First-principles data

crystal & symmetry & method & result \\
\hline
ZrH2Si2O5 & C2, #5 & r2SCAN+D4 & frequency of the lowest-lying optic mode at the zone centre 60 1/cm; maximum phonon frequency ω_max at Γ (with NAC) 2249 1/cm \\
W2HI2Br3 & Ama2, #40 & r2SCAN+U+rVV10 & frequency of the lowest-lying optic mode at the zone centre 28 1/cm; highest zone-centre vibrational wavenumber excluding the longitudinal-optical (LO) shift 1482 1/cm \\